Calculations on Bi3AsO7 (P-1) (-0.5% biaxial strain in the (001) plane) with LDA yield an electron effective mass of 0.93 mₑ.
With rev-vdW-DF2, we obtain for Mg3ZnSe4 (R-3m) an electron effective mass of 0.24 mₑ.
With LDA, we obtain for hexagonal GeZnSSe (#187) an electron effective mass of 0.16 mₑ.
With WC, we obtain for Al4P3As (Amm2) (+2% biaxial strain in the (001) plane) an electron effective mass of 0.34 mₑ.
With PBEsol+D3(BJ), we obtain for tetragonal ZnHgS<sub>2</sub> (zinc mercury sulfide) (#115) (constrained to the CdHgS<sub>2</sub> lattice) an electron effective mass of 0.05 mₑ.
With GFN1-xTB (tight binding), we obtain for TiO2-II (Pbcn) (+2% biaxial strain in the (100) plane) (remark: doubtful) an electron effective mass of 4.53 mₑ. In experiments on unstrained TiO2 (anatase, I41/amd), the electron mass is 1 m_e (single crystal).
Calculations on a sheet of Mo2SeS3 with PBE yield an electron effective mass of 0.51 mₑ.
Calculations on monoclinic Mo<sub>2</sub>W<sub>2</sub>STe<sub>7</sub> (#6) (+1% axial strain in the [100] direction) with LDA yield an electron effective mass of 0.62 mₑ.
Calculations on monoclinic SiGeO<sub>4</sub> (#4) ((001) in-plane biaxial strain of -3%) with PW91 yield an electron effective mass of 0.62 mₑ.
With LDA, we obtain for InLiP2O6 (C2) an electron effective mass of 0.68 mₑ.
Calculations on Si5GeN8 (Pm) with PBE yield an electron effective mass of 0.46 mₑ.
Calculations on NaGaP2S7 (C2) with PBE yield an electron effective mass of 1.44 mₑ.
Calculations on cubic beryllium carbide (#225) (-2.25% axial strain in the [111] direction) with PBE yield an electron effective mass of 0.30 mₑ.
Calculations on monoclinic Pb<sub>4</sub>STe<sub>3</sub> (#6) with PBEsol (remark: doubtful) yield an electron effective mass of 0.20 mₑ.
Calculations on monoclinic SnCdSi<sub>2</sub>O<sub>6</sub> (#15) with TPSS yield an electron effective mass of 1.74 mₑ.
Calculations on trigonal Mo<sub>2</sub>SSe<sub>3</sub> (#164) (+1.5% equibiaxial strain in (0001), other strain components zero) with GFN1-xTB (tight binding) (remark: doubtful: it relaxed to a cell whose proportions differ from the given one's by over 8%) yield an electron effective mass of 0.95 mₑ.
Calculations on tetragonal Al<sub>3</sub>InN<sub>4</sub> (aluminum indium nitride) (#139) (+2.4% axial strain in the [001] direction) with LDA yield an electron effective mass of 0.34 mₑ.
With LDA, we obtain for Al3PAs2 (P3m1) an electron effective mass of 0.32 mₑ.
With r2SCAN+rVV10, we obtain for YPbPI2 (P-6m2, #187) an electron effective mass of 1.09 mₑ.
With r²SCAN, we obtain for orthorhombic dicesium trisulfide (#36) an electron effective mass of 0.68 mₑ.
With PBEsol, we obtain for cubic Sr<sub>3</sub>PCl<sub>3</sub> (#221) an electron effective mass of 0.41 mₑ.
Calculations on rhombohedral Rb<sub>2</sub>SBr<sub>3</sub>I<sub>3</sub> (#160) (+4.5% [0001]/[1-100] shear strain) with LDA (remark: doubtful) yield an electron effective mass of 0.21 mₑ.
Calculations on trigonal Sr<sub>3</sub>GeSe (#156) with PBE (remark: doubtful: the gap is so narrow that the bands may be inverted) yield an electron effective mass of 0.15 mₑ.
Calculations on tetragonal Y<sub>3</sub>Si<sub>6</sub>N<sub>11</sub> (#100) ((001) in-plane biaxial strain of +1.5%) with r²SCAN yield an electron effective mass of 1.51 mₑ.
With PBEsol, we obtain for MgZn3Se4 (P3m1) an electron effective mass of 0.10 mₑ.
With PBE, we obtain for cubic perovskite lead metastannate an electron effective mass of 0.23 mₑ.
With PBEsol, we obtain for InAlP2 (R3m) (on the lattice of GaAlP2) an electron effective mass of 0.33 mₑ.
Calculations on cubic Pb<sub>2</sub>FeH<sub>6</sub> (lead iron hydride) (#225) with LDA (VWN) yield an electron effective mass of 0.60 mₑ.
With PBE+rVV10L, we obtain for cubic NaK<sub>2</sub>AsCl<sub>6</sub> (#225) (under an applied pressure of 4 GPa) an electron effective mass of 0.50 mₑ.
With PBE+D3(BJ), we obtain for calcite-type lutetium borate (+2% equibiaxial strain in (0001), other strain components zero) an electron effective mass of 0.45 mₑ.
With PBE, we obtain for tetragonal Ag<sub>2</sub>TaNbO<sub>6</sub> (silver tantalum niobium oxide) (#83) an electron effective mass of 0.41 mₑ.
Calculations on trigonal Mg<sub>3</sub>ZnO<sub>4</sub> (magnesium zinc oxide) (#156) with PBE yield an electron effective mass of 0.30 mₑ.